First-principles data

formula  space group  case  functional  volume [Å³ per atom]
ScVC2  R-3m  -1.2% biaxial strain in the (10-10) plane  PET-OMat-S (machine-learned potential)  10
hexagonal InAlTe3  #194  external pressure of 4 GPa  DFT (PBE)  30
In2GaAlP4  I-4  -1% biaxial strain in the (100) plane  PET-MAD-S 1.6 (machine-learned potential)  23
trigonal Ca3Zn6As3BiP2  #157  uniaxial [11-20] strain of +0.8%  PET-OMAD-S+D3(BJ) (machine-learned potential)  20
rhombohedral LiLa2FeO6  #148  biaxially strained by -1.2% in the (0001) plane  r2SCAN meta-GGA  11
monoclinic LuAlTa2Se8  #8  -  DFT (PBEsol)  26
orthorhombic Sn2GeSiO8  #44  biaxially strained by -1.2% in the (001) plane  SevenNet-l3i5+D3(BJ) (machine-learned potential)  10
hexagonal FeSi  #194  NiAs-type input structure  DFT (PBE)  12